Calculated properties

transition-state theory on ωB97M-V//r2SCAN+rVV10 gives the reaction O-H* + Si(nPr)(OMe)3 → O-Si(OMe)3* + C3H8 (first ligand exchange) on hydroxylated α-cristobalite SiO2(101) with 4.9 single silanols per nm² (A = 1.63 nm² per surface cell) (remark: r2SCAN+rVV10 missed its lab check on barriers; a higher saddle may lie on the way) a log10 of the rate coefficient in s⁻¹ for crossing the barrier out of the adsorbed state at 100 °C of -16.4, a log10 of the rate coefficient in s⁻¹ for crossing the barrier out of the adsorbed state at 200 °C of -10.4, a log10 of the rate coefficient in s⁻¹ for crossing the barrier out of the adsorbed state at 300 °C of -6.5 and a log10 of the rate coefficient in s⁻¹ for crossing the barrier out of the adsorbed state at 400 °C of -3.7.
r2SCAN+rVV10 in VASP predicts that tBuCOOH adsorbed on hydroxylated monoclinic ZrO2(-111), with 4.5 bridging OH per nm² (coverage 0.75 per nm², intact) (remark: not checked against measurements; at best metastable, as a reacted form is lower in r2SCAN+rVV10) has an Ead (negative values indicate attraction to the surface) of -1.50 eV.
RPBE + transition-state theory with r2SCAN vibrations gives the Y adatom on Y-terminated CrB-type YSi(010) (ideal cut, lowest-energy termination) (remark: the same calculation in r2SCAN missed its lab check on pure metals' adatoms; uses lower magnetic states in which it wasn't relaxed; this ideal face wouldn't be stable in equilibrium) a log₁₀(D∥ / cm² s⁻¹) of the defect at 300 °C, parallel to [001] of -7.1, a log10 [δ_sD_s (cm³/s)] along [001], 100 °C, stoichiometric compound of -48.3, a log10 [δ_sD_s (cm³/s)] along [001], 300 °C, stoichiometric compound of -34.7 and a log10 [δ_sD_s (cm³/s)] along [001], 400 °C, stoichiometric compound of -30.9.
r2SCAN-D4//PBE0-D3(BJ) gives the gas-phase reaction Cu(hfac)(C2Me2) → Cu(hfac) + butyne (C2Me2: 2-butyne, butyne: 2-butyne, hfac: hexafluoroacetylacetonato) (remark: this method missed its lab check) a reaction enthalpy for bond cleavage at 298 K of 205.9 kJ mol⁻¹.
r2SCAN-D4//ωB97X-D3(BJ) predicts that the gas-phase dissociative ionization e⁻ + SiMe(OEt) → SiMe + OEt⁺ (rearranged) + 2 e⁻ (remark: not checked against measurements) has an Eth (thermochemical, 0 K) of 10.88 eV.
r2SCAN+rVV10 + harmonic transition-state theory on rescaled rev-vdW-DF2 geometries and vibrations gives diffusion of subsurface O toward the Cu(111) surface (absorbed O (up to 2.15 Å deep) to adsorbed, each in its lowest-energy site, 2.0 atoms/nm²) a log₁₀(k/s⁻¹) at 200 °C of 11.2, a log₁₀(k/s⁻¹) at 300 °C of 11.4 and a log₁₀(k/s⁻¹) at 400 °C of 11.6.
DFT-LDA predicts that Pca2₁ Hf0.5Zr0.5O2 with 6.25% Er on cation sites, compensated by vacancies on 1.56% of O sites (Hf15Zr15Er2O63 SQS (one configuration), (111) film, in-plane strain 0% biaxial, single domain, long axis labelled 1, polarization axis labelled 3 with its sense taken from the fluorite parent) (remark: not checked against measurements) has a piezoelectric tensor element e33 of -1.42 C m⁻², a piezoelectric tensor element e31 of -0.86 C m⁻², a piezoelectric tensor element e32 of -1.41 C m⁻², a piezoelectric tensor element e15 of -0.09 C m⁻² and a piezoelectric tensor element e24 of 0.74 C m⁻².
r2SCAN+rVV10 gives monoclinic ZrO2 (P21/c) missing 6.25% of its O atoms, with the resulting vacancies uncompensated (Zr32O60 supercell, cell shape and volume relaxed to zero stress) (remark: not checked against measurements) a total energy relative to the ferroelectric orthorhombic phase (Pca21) of -23.0 meV per formula unit.
HSE06 on r2SCAN+rVV10 geometries gives anatase TiO2 with 1 Bi for Ti and 1 interstitial H in 8 formula units (lowest arrangement found, stress-free, space group P1) (remark: not checked against measurements) a computed band gap of 2.99 eV.
DD-r2SCAN gives the point defect Sn_Si in diamond cubic silicon [Fd-3m] (ground-state configuration in each charge state) an elastic dipole P at charge 0, with Pij = P δij (positive for expansion of the host) of 7.2 eV.
r2SCAN-D4//PBE0-D3(BJ) predicts that the gas-phase reaction Zr(tBu)(OMe)3 → Zr(OMe)3 + tBu (remark: not checked against measurements) has a reaction enthalpy for bond cleavage at 298 K of 224.2 kJ mol⁻¹.
RPBE-D3//r2SCAN+rVV10 predicts that ClF3 adsorbed on fluorinated β-Ga2O3(010), with 2.9 terminal F and 8.7 bridging F per nm² (coverage 0.73 per nm², intact) (remark: not checked against measurements; the surface is metastable, as it has a lower form) has an Ead (negative values indicate attraction to the surface) of -0.88 eV.